Simulation summary

With r2SCAN+U, we obtain for As2FeO8Tl (space group #119) a valence-band hole effective mass within the ab plane of 1.5 mₑ and a m_h* (∥ c) of 8.0 mₑ.
Calculations on RuSbP (space group Pmn21) with DFT-r2SCAN yield a m_h* (∥ c) of 0.57 mₑ, a hole effective mass along the a axis of 1.3 mₑ and an effective hole mass parallel to b of 1.3 mₑ.
With DFT-r2SCAN, we obtain for HoTaO4 (space group P2/c) a hole effective mass at 36 degrees from the crystallographic c direction of 1.3 mₑ, an effective hole mass parallel to b of 3.2 mₑ and an effective mass of holes at 36° to the bc-plane normal of 4.1 mₑ.
Calculations on C13H11Cl2N2Sb (space group #11) with r2SCAN+rVV10 yield an effective hole mass parallel to b of 5.9 mₑ, an effective mass of holes at 13° to the bc-plane normal of 7.1 mₑ and a hole effective mass at 13 degrees from the crystallographic c direction of 13 mₑ.
Calculations on Cu2MgS3SeSi (space group #8) with DFT-r2SCAN yield an effective hole mass parallel to b of 0.96 mₑ, a hole effective mass at 3 degrees from the crystallographic c direction of 1.3 mₑ and an effective mass of holes at 3° to the bc-plane normal of 1.6 mₑ.
With r2SCAN+rVV10, we obtain for Br4Cl2K2Tc (space group #12) a m_h* normal to the bc plane of 1.6 mₑ, a m_h* (∥ c) of 3.2 mₑ and an effective hole mass parallel to b of 3.3 mₑ.
Calculations on F6K2PdRb (space group #14) with DFT-r2SCAN yield a m_h at 5° to the (001) plane normal of 4.9 mₑ.
With r2SCAN+rVV10, we obtain for Br8CsIn3 (space group #164) a valence-band hole effective mass within the ab plane of 2.8 mₑ and a m_h* (∥ c) of 6.9 mₑ.
With r2SCAN+rVV10, we obtain for Ba6N3ClF2 (space group P-3m1) a valence-band hole effective mass within the ab plane of 3.2 mₑ and a m_h* (∥ c) of 46 mₑ.
Calculations on CuLaS3Sn (space group #11) with DFT-r2SCAN yield a hole effective mass m_h* at 20° from [100] of 3.3 mₑ, an effective hole mass parallel to b of 4.0 mₑ and a m_h at 20° to the (001) plane normal of 8.8 mₑ.
Calculations on In3UBr2Cl6 (space group C2/m) with r2SCAN+U yield an effective hole mass parallel to b of 19 mₑ.
With DFT-r2SCAN, we obtain for HfIrLi4O6 (space group #5) a hole effective mass along a direction 4° from [10−1] of 2.9 mₑ, a hole effective mass along a direction 4° from [101] of 4.5 mₑ and an effective hole mass parallel to b of 9.4 mₑ.
With DFT-r2SCAN, we obtain for Hf2NiRuSb2 (space group #122) a valence-band hole effective mass within the ab plane of 0.67 mₑ and a m_h* (∥ c) of 0.66 mₑ.
With DFT-r2SCAN, we obtain for HfIn2MgO6 (space group #146) a valence-band hole effective mass within the ab plane of 4.4 mₑ and a m_h* (∥ c) of 5.7 mₑ.
Calculations on Am2CCl2N2 (space group #12) with DFT-r2SCAN yield an effective mass of holes at 4° to the bc-plane normal of 1.3 mₑ, an effective hole mass parallel to b of 4.5 mₑ and a hole effective mass at 4 degrees from the crystallographic c direction of 20 mₑ.
Calculations on Cs2F12Ni3Pd (space group #166) with r2SCAN+U yield a valence-band hole effective mass within the ab plane of 2.0 mₑ.
With r2SCAN+U, we obtain for K2ZnMnCl6 (space group R-3) a valence-band hole effective mass within the ab plane of 0.89 mₑ and a m_h* (∥ c) of 0.81 mₑ.
With r2SCAN+rVV10, we obtain for AgAlBa2S4 (space group #14) an effective hole mass parallel to b of 0.50 mₑ, a hole effective mass at 5 degrees from the crystallographic c direction of 2.2 mₑ and an effective mass of holes at 5° to the bc-plane normal of 11 mₑ.
With r2SCAN+rVV10, we obtain for Na3Sr3SbAs2 (space group P-62m) a valence-band hole effective mass within the ab plane of 2.2 mₑ and a m_h* (∥ c) of 0.24 mₑ.
With r2SCAN+rVV10, we obtain for PtSeS (space group P3m1) a valence-band hole effective mass within the ab plane of 1.2 mₑ and a m_h* (∥ c) of 0.40 mₑ.
With r2SCAN+U, we obtain for CdNi(SO4)2 (space group P-3m1) a valence-band hole effective mass within the ab plane of 2.6 mₑ and a m_h* (∥ c) of 3.4 mₑ.
With DFT-r2SCAN, we obtain for Cs2LiCuF6 (space group P-3m1) a valence-band hole effective mass within the ab plane of 38 mₑ and a m_h* (∥ c) of 32 mₑ.
With r2SCAN+U, we obtain for CoF3 (space group #140) a valence-band hole effective mass within the ab plane of 11 mₑ.
With r2SCAN+rVV10, we obtain for CsTlTiBr6 (space group P312) a valence-band hole effective mass within the ab plane of 3.2 mₑ and a m_h* (∥ c) of 10 mₑ.
With r2SCAN+U+rVV10, we obtain for NaTiSnCl6 (space group C2/c) an effective hole mass parallel to b of 7.5 mₑ, a hole effective mass along a direction 27° from [10−1] of 13 mₑ and a hole effective mass along a direction 4° from [101] of 32 mₑ.
With r2SCAN+rVV10, we obtain for C8H5BrN4 (space group #14) a hole effective mass along [10−1] of 1.0 mₑ and an effective hole mass parallel to b of 8.1 mₑ.
With DFT-r2SCAN, we obtain for Al2S4Zn (space group #6) an effective hole mass parallel to b of 0.45 mₑ, a hole effective mass m_h* at 2° from [100] of 7.2 mₑ and a m_h at 2° to the (001) plane normal of 18 mₑ.
Calculations on CuO2Rb5Te (space group #123) with r2SCAN+rVV10 yield a valence-band hole effective mass within the ab plane of 2.8 mₑ and a m_h* (∥ c) of 26 mₑ.
Calculations on H4SiTe (space group #38) with r2SCAN+rVV10 yield a m_h* (∥ c) of 1.0 mₑ, an effective hole mass parallel to b of 1.1 mₑ and a hole effective mass along the a axis of 2.8 mₑ.
Calculations on C13H8Cu2N3O4 (space group #9) with r2SCAN+rVV10 yield a hole effective mass along the a axis of 2.4 mₑ.
With r2SCAN+U, we obtain for Rb2CoAuO4 (space group Amm2) a hole effective mass along the a axis of 8.4 mₑ and an effective hole mass parallel to b of 44 mₑ.
Calculations on Sr2CrNbO6 (space group C2/m) with r2SCAN+U yield a m_h* normal to the bc plane of 1.9 mₑ, a m_h* (∥ c) of 3.7 mₑ and an effective hole mass parallel to b of 3.7 mₑ.